DFT results

formula & symmetry & functional & result \\
\hline
LiAc$_3$Mn$_2$O$_9$ & P$\bar{3}$m1, No. 164 & r2SCAN+U & energy above hull 0.0 meV/atom; density 8.74 g/cm³; formation energy with spin-orbit coupling -3.018 eV/atom \\
Y$_3$MgAg$_2$ & P4/mmm, No. 123 & r²SCAN & electrons per atom (filled shells, Y 4d) 2.2; band centre from the Fermi level (filled shells, Y 4d) -1.56 eV; electrons per atom (filled shells, Ag 4d) 9.7; band centre from the Fermi level (filled shells, Ag 4d) -5.20 eV \\
Ni$_6$Pt$_2$Sb & P$\bar{1}$, No. 2 & r²SCAN & formation energy -0.1 eV per atom \\
MgPd$_8$Sn$_2$ & Immm, No. 71 & r²SCAN & absorption of a small sphere in water (400 to 700 nm) 19 μm²/μm³; absorption of a small sphere in water (700 to 1350 nm) 4.8 μm²/μm³ \\